r²SCAN+rVV10 gives neutral Te(i) in Mo4S3Te5 (space group Cm) (24-atom cell, from the pure elements) a formation enthalpy of 2.7 eV.

LDA predicts that the CoAgCu (110) surface (space group I4mm) (9.2 Å film) has a surface energy of 1.8 J m⁻².

PBEsol gives a vanadium atom occupying a Mn lattice site in MgMnS3 (space group R-3) (1 in 6) a net spin magnetic moment per cell of 2 μB and a largest local magnetic moment (spin contribution) of 2.564 μB.

LDA gives CdHgTe2 (space group P3m1) a unit-cell edge length a of 4.548 Å, a lattice constant c of 7.458 Å, a mass per unit volume of 7.063 g/cc, a mean NN distance of 2.787 Å and a minimum interatomic distance of 2.783 Å.

LDA gives MoNbTe4 (space group P-6m2) a density of electronic states g(E) within roughly 0.4 eV on either side of the Fermi level of 0.460 states/eV per atom.

EAM (force field) gives W5Au3 (space group Im-3m) (remark: doubtful: the cell and its end members may not have kept one structure) a mixing energy relative to W and Au in the Im-3m structure of 539.3 meV per atom.

PBE+D3(BJ) predicts that a two-dimensional crystal of HfSSe (space group P3m1) (5 layers) has an E_vac − E_CBM of 5.1 eV.

rSCAN predicts that neutral V(C) in Ge3Si2C (space group P3m1) (24-atom cell) has a density of electronic states g(E) within roughly 0.4 eV on either side of the Fermi level of 0.138 states/eV per atom.

rev-vdW-DF2 predicts that a neutral C vacancy (site 2 of 2) in C (space group R-3m) (36-atom cell) has a mean outward relaxation of the nearest neighbours around the defect of 0.046 Å.

PBEsol gives the GaAlAs2 (010) surface (space group Pmc21) (20.8 Å film) an ionization potential (IP) of 5.1 eV.

PBE gives GeSi2 (space group C2/m) a volume per atom of 22 Å³ per atom.

HSE06@PBE gives a two-dimensional crystal of In3GaSe4 (space group Cm) (1 layer) a computed direct band gap of 2.382 eV.

PBE predicts that Ge substituting for Al in chalcopyrite AgAlS2 (space group I-42d) (1 in 8) (remark: doubtful: the moment doesn't fit the electron count, so bands are partly filled on this k-mesh) has a net spin magnetic moment per cell of 0.776 μB and a largest local magnetic moment (spin contribution) of 0.130 μB.

PW91 gives a (100) film of PtSi (about 11 Å thick, with Al for the outermost Si) a density of electronic states g(E) within roughly 0.2 eV on either side of the Fermi level of 0.450 states/eV per atom.

LDA predicts that a neutral N vacancy in ZrTiN2 (space group R-3m) (28-atom cell, from the pure elements) (remark: doubtful: it includes the strain energy of another functional's geometry) has a formation enthalpy of 3.5 eV.

r²SCAN+rVV10 gives Se(Cl) (site 1 of 2) in alpha-MoCl3 (1 in 24) a net spin magnetic moment per cell of 1 μB and a largest local magnetic moment (spin contribution) of 1.546 μB.

MACE-MPA-0 (machine-learned potential) predicts that neutral O(i) in wurtzite MgO (36-atom cell, O-rich) has a formation enthalpy of 1.1 eV.

PBE+D3(BJ) gives the GePbCSn (11-20) surface (space group R3m) (4.1 Å film) a surface energy of 0.7 J m⁻².

LDA (VWN) gives a two-dimensional crystal of In3Te4 (space group R-3m) (2 layers) a computed band gap of 0.0 eV.

PBE gives Sb(Sn) in RbKSn2O3 (space group R-3m) (under +1% of biaxial strain in the (0001) plane (on the ordered crystal's own axes), 12.5% Sb) a computed widest gap in the density of states around EF of 0.974 eV and a computed E_LUMO − E_HOMO of 0.000 eV.

PBE gives NiCuAl (space group P3m1) a formation energy of -0.2 eV/atom.

LDA gives a sheet of Sb2Se2Te (space group R3m) (2 layers) (remark: doubtful) an ionization potential (IP) of 4.9 eV.

LDA gives the NbW2CN2 (11-20) surface (space group P-6m2) (7.2 Å film) a surface energy of 3.4 J m⁻².

PBE predicts that neutral Ge(Pt) in PtPd3Ge4 (space group Pm) (32-atom cell, from the pure elements) has a formation enthalpy of 2.3 eV.